First-principles data

Within HSE06, a pair made of a Ge dopant on an Al site and a Sc dopant on an Al site (Ge$_{Al}$–Sc$_{Al}$) in wurtzite aluminium nitride (charge 0, spin 1/2, about C1 symmetry, nucleus: N with 3 Al at 1.88 to 1.91 Å and 1 Ge at 1.93 Å, 1.93 Å from the atom with the most spin) (remark: this charge is never the stable one) is found to have an atomic p spin population ρ$_p$ (PAW sphere) of 0.044 electrons.